First-principles data

When HfS (space group I41md) (-1% biaxial strain in the (001) plane) is calculated with r²SCAN, the ΔE vs. the undeformed cell is 3.547 meV per atom and the average of the two in-plane principal stresses (tension taken as positive) is -3.379 GPa.
We ran r²SCAN on layered LiNbO₂ (+3% uniaxial strain along [11-20]) and found that its ΔE vs. the undeformed cell is 10.18 meV per atom and its applied uniaxial stress (σ > 0 for tension) is 11.55 GPa.
We ran PET-MAD-S 1.6 (machine-learned potential) on Al₂As₂In₃P₃ (space group #44) (+2% biaxial strain in the (001) plane) and found that its ΔE vs. the undeformed cell is 5.643 meV per atom and its average of the two in-plane principal stresses (tension taken as positive) is 1.817 GPa.
When half-Heusler CoSbTi (+0.8% biaxial strain in the (001) plane) is calculated with r²SCAN, the ΔE vs. the undeformed cell is 2.058 meV per atom and the average of the two in-plane principal stresses (tension taken as positive) is 2.508 GPa.